At the DFT-r2SCAN level, CsSnH in P21/m shows an arithmetic mean of the Voigt and Reuss shear moduli of 5.33 GPa, a VRH Young's modulus of 13.97 GPa, a polycrystalline Poisson's ratio ν (Hill average) of 0.312, a longitudinal sound speed in the polycrystalline material of 2.182 km s⁻¹ and a polycrystalline shear wave velocity of 1.141 km s⁻¹.
According to PET-MAD-S 1.6 (machine-learned potential), Ti5N4 in R-3m (remark: without LO-TO splitting) has a highest-frequency Γ mode without LO–TO splitting of 582 cm⁻¹.
According to MVS, Nb2WSiGe5 in C2 has an electronic density of states near the Fermi level (within about 0.2 eV) of 0.262 states/eV per atom.
At the HSEsol level, HgAlSbS in R3m shows a theoretical electronic band gap of 0.31 eV.
According to DFT-HSE06, Pb2Sn2HgS5 in Cm (+1% biaxial strain in the (001) plane) has a mean atomic volume of 26.3 Å³ per atom.
At the DFT-PBEsol level, IrF3 in R-3c (remark: doubtful) shows a CBM effective mass of 9.12 m₀.
At the r2SCAN+D3(BJ) level, MgCdZn2Te4 in P3m1 shows a theoretical direct band gap of 1.624 eV.
According to TASK, CsPdO6I in P312 has a CBM effective mass of 2.25 m₀.